DFT results

When NaLiO8Cl2 (Amm2) is calculated with SevenNet-0 (machine-learned potential) (remark: doubtful: the cell and its end members may not have kept one structure), the mixing enthalpy with respect to Cmcm NaO4Cl and Cmcm LiO4Cl is 12.90 meV atom⁻¹.